DFT results

B replacing Si at the Σ5 (310) symmetric tilt boundary about [001] in fluorite-structured CoSi₂, one solute atom per 0.89 nm² by r2SCAN (remark: not checked against measurements) → lowest segregation energy, referenced to a substitutional site in bulk CoSi₂ (negative values favour segregation) -1.99 eV